Computed values

Ti(CH₃)Cl₂ on the Al-terminated (110) surface of Al₃Ti by rev-vdW-DF2 => shortest bond from adsorbate Ti to surface Ti 2.64 Å, shortest bond from adsorbate Ti to surface Al 2.74 Å, shortest bond from adsorbate C to surface Al 2.15 Å, shortest bond from adsorbate Cl to surface Al 2.40 Å, Ti-C bond length within the adsorbate 2.31 Å, longest C-H bond length within the adsorbate 1.12 Å
Ti(CH3NCH2)(N(CH3)2) adsorbed on Al-terminated γ-TiAl(110) by rev-vdW-DF2 => shortest bond from adsorbate Ti to surface Ti 2.58 Å, shortest bond from adsorbate Ti to surface Al 2.70 Å, shortest bond from adsorbate C to surface Al 2.23 Å, shortest bond from adsorbate N to surface Al 1.96 Å, Ti-C bond length within the adsorbate 2.21 Å, longest Ti-N bond length within the adsorbate 2.11 Å